Compound, Space group, Theory, Electron density-of-states effective mass (HSE06) [m_e]
orthorhombic ZrSnTe₄, "Cmc2₁, no. 36", "HSE06 with spin-orbit coupling where it matters, at 300 K", 0.77
ZnGa2SnP4, I-42m, "HSE06 with spin-orbit coupling where it matters, at 300 K", 0.99